First-principles data

α-Al2O3, Cl dopant on an O site next to a F dopant on an O site, charge +1, spin 1/2, about C1 symmetry, nucleus: O with 4 Al at 1.85 to 1.98 Å, 1.85 Å from the atom with the most spin / r²SCAN on HSE06 geometries (remark: this charge is never the stable one; in a test radical the isotropic part was over 25% off the all-electron value) / isotropic hyperfine interaction with the oxygen-17 nucleus: -54.9 MHz / ¹⁷O anisotropic hfi parameter (A∥ − a)/2: -3.59 MHz
m-HfO2, W dopant on a Hf site next to the Hf vacancy, charge -1, spin 1/2, about C1 symmetry, nucleus: O with 3 Hf at 2.05 to 2.15 Å, 2.57 Å from the atom with the most spin / HSE06 (remark: this charge is never the stable one) / isotropic hyperfine interaction with the oxygen-17 nucleus: -13.7 MHz / ¹⁷O anisotropic hfi parameter (A∥ − a)/2: -11.1 MHz / ¹⁷O C_Q: -0.94 MHz / asymmetry parameter of the electric-field-gradient (EFG) tensor: 0.76 / atomic spin population (Voronoi partitioning): 0.062 electrons / s-orbital spin population in the atom's PAW sphere: 0.002 electrons